Simulation summary

Within r²SCAN+rVV10, Pca2₁ HfO2 with 6.25% In on cation sites, compensated by vacancies on 1.56% of O sites ((111) film at 0% biaxial strain, one quasi-random Hf30In2O63 cell, uniform polarization reversal with the polar and spacer layers swapping roles) is found to have a mean anion–cation relative displacement of 0.546 Å and a path-averaged Z* per anion of -1.94 e.

Si/Ti co-substituted Pca2₁ HfO2 (Si on 6.25% of cation sites, Ti on 6.25% of cation sites) (stress-free, one quasi-random Hf28Si2Ti2O64 cell, uniform polarization reversal with the polar and spacer layers swapping roles) was studied in r²SCAN+rVV10 (remark: the polar phase is strongly distorted), where its mean anion–cation relative displacement equals 0.349 Å and its path-averaged Z* per anion equals -1.91 e.

Si-substituted wurtzite Al0.75Sc0.25N (cation-site fraction 6.25%) with compensating cation vacancies (cation-site fraction 2.08%) ((0001) film at +2% biaxial strain, one quasi-random Al32Sc12Si3N48 cell, uniform polarization reversal through the layered hexagonal structure) was studied in r²SCAN+rVV10, where its mean anion–cation relative displacement equals 0.966 Å and its path-averaged Z* per anion equals -3.08 e.

HfO2 (Pca2₁) doped with Ce at 12.5% of the cation sublattice ((001) film at 0% biaxial strain, one quasi-random Hf28Ce4O64 cell, uniform polarization reversal with oxygen crossing the cation planes, through Pbcm) was studied in r²SCAN+rVV10, where its mean anion–cation relative displacement equals 0.741 Å and its path-averaged Z* per anion equals -2.05 e.

Within r²SCAN+rVV10, S-for-anion substituted Pca21 ZrO2, 3.12% of the anion sites (stress-free, Zr32O62S2 cell, uniform polarization reversal through the tetragonal structure) (remark: the tetragonal structure is distorted) is found to have a mean anion–cation relative displacement of 0.662 Å and a path-averaged Z* per anion of -1.96 e.

polar orthorhombic (Pca21) HfO2 with Y on 6.25% of the cation sites and Ta on 6.25% of the cation sites ((001) film at 0% biaxial strain, one quasi-random Hf28Y2Ta2O64 cell, uniform polarization reversal with oxygen crossing the cation planes, through Pbcm) was studied in r²SCAN+rVV10, where its mean anion–cation relative displacement equals 0.695 Å and its path-averaged Z* per anion equals -2.04 e.

Within r²SCAN+rVV10, Ca/Si co-substituted wurtzite Al0.75Sc0.25N with cation-site fractions of 4.17% Ca and 4.17% Si (stress-free, one quasi-random Al32Sc12Si2Ca2N48 cell, uniform polarization reversal through the layered hexagonal structure) is found to have a mean anion–cation relative displacement of 1.084 Å and a path-averaged Z* per anion of -3.02 e.

Within r²SCAN+rVV10, Pca2₁ ZrO2 with 3.12% Be on cation sites, compensated by vacancies on 1.56% of O sites ((111) film at +2% biaxial strain, one quasi-random Zr31BeO63 cell, uniform polarization reversal with the polar and spacer layers swapping roles) is found to have a mean anion–cation relative displacement of 0.431 Å and a path-averaged Z* per anion of -2.02 e.